DFT results

With r²SCAN, we obtain for ZrGeSb (P4/nmm) an unscreened plasma energy ħω_pl of 4.5 eV, an rms Fermi velocity of 0.71 ×10⁶ m/s, a total density of states at E<sub>F</sub> (spin up + spin down) of 0.32 per eV per atom, an electron-phonon coupling strength of 0.37, an electron–phonon transport coupling constant λ<sub>tr</sub> of 0.40 and a median phonon energy weighted by α_tr²F(ω)/ω of 19 meV. Calculations on electrons in zinc tungsten oxide (P2<sub>1</sub>/c, No. 14) with HSE06 + SOC yield a thermopower at 600 K for a doping level of 1e+18 cm⁻³ of -592 uV/K, a thermopower at 600 K for a doping level of 1e+19 cm⁻³ of -394 uV/K, a thermopower at 600 K for a doping level of 1e+20 cm⁻³ of -203 uV/K and a thermopower at 600 K for a doping level of 1e+21 cm⁻³ of -46 uV/K. Calculations on electrons in K4CdAs2 (R-3m) with HSE06 + SOC yield a thermopower at 300 K for a doping level of 1e+18 cm⁻³ of -319 uV/K, a thermopower at 300 K for a doping level of 1e+19 cm⁻³ of -140 uV/K and a thermopower at 300 K for a doping level of 1e+20 cm⁻³ of -38 uV/K. Calculations on electrons in BaSbO<sub>2</sub>Cl (Cmcm, No. 63) with r²SCAN + SOC yield a thermopower at 300 K for a doping level of 1e+18 cm⁻³ of -561 uV/K, a thermopower at 300 K for a doping level of 1e+19 cm⁻³ of -364 uV/K, a thermopower at 300 K for a doping level of 1e+20 cm⁻³ of -179 uV/K and a thermopower at 300 K for a doping level of 1e+21 cm⁻³ of -37 uV/K.